First-principles data

Bi3Se4 (R-3m), Ga substituting for Bi (site 2 of 2), 1 in 12
functional: rev-vdW-DF2
density of states within about 0.4 eV of the Fermi energy: 0.321 states/eV per atom

TaSi₂C₃ (No. 119)
functional: PET-OMAD-S (machine-learned potential)
VRH shear modulus G: 82.39 GPa
Young's modulus (Voigt–Reuss–Hill average): 218.2 GPa
elastic tensor component C11: 382.1 GPa
elastic tensor component C12: 78.38 GPa
elastic tensor component C13: 151.3 GPa
elastic tensor component C33: 335.8 GPa

ZrTaMo₁₄ (No. 65)
functional: vdW-DF2
density of states within about 0.4 eV of the Fermi energy: 0.593 states/eV per atom

InBi (P4/nmm), Ge substituting for In, 1 in 16
functional: PET-OMat-S (machine-learned potential)
remark: doubtful: it relaxed to a cell whose proportions differ from the given one's by over 8%
ΔE_sub: 0.49 eV

Pt₄Ni₅, (100)-oriented film, about 8 Å thick ({110} on the underlying cubic axes)
functional: DFT (PBEsol)
unit-cell edge length a: 3.718 Å
lattice parameter b: 7.808 Å
avg. NN distance r_NN: 2.457 Å
thickness excluding van der Waals radii: 6.508 Å

Ag₄TeO₄S (No. 198), point defect Zn_Ag (3-fold site), 1 in 16
functional: vdW-DF2
remark: doubtful
net μ_spin per cell: 0.436 μ_B
maximum local spin moment: 0.046 μ_B

Fe₂NiAl₃ (No. 123), point defect Sn_Al (next to 6 Al, 4 Fe and 4 Ni), 1 in 12
functional: DFT (PBEsol)
ΔE_sub: 1.40 eV

Ag2Cu3F8 (C2/m), (110) surface, 15.3 Å film
functional: PBEsol+U
remark: doubtful: the cells may differ in a second way, such as a distortion that only some of them made, so their differences needn't come from the stated change
ionization potential (IP): 6.71 eV